First-principles data

three-coordinate oxygen vacancy neighboring scandium in the polar HfO$_{2}$ polymorph at a relative chemical potential Δμ(O) of −3 eV was studied in HSE06 (remark: Fermi level 2 eV below the conduction edge), where its defect formation energy (DFE) equals 2.59 eV.